Simulation summary

a dangling bond of N3≡Ga• type near the GaN(1-100)/SiO<sub>2</sub> interface (0.7 Å into the GaN from interface 1, total charge +1, reaction: Ga-H + H on an anion → bare Ga + H2) was studied in HISS (remark: one path at one site in one model; the H2 is bound to the site; not checked against measurements), where its energy of the initial configuration referenced to the lone neutral dangling bond, a free H<sub>2</sub> molecule and a hole at the GaN VBM equals -3.62 eV, its saddle-point energy referenced to the lone neutral dangling bond, a free H<sub>2</sub> molecule and a hole at the GaN VBM equals -3.26 eV and its energy of the final configuration relative to an isolated uncharged dangling bond, H<sub>2</sub> in vacuum and a hole at the valence-band maximum of GaN equals -3.36 eV.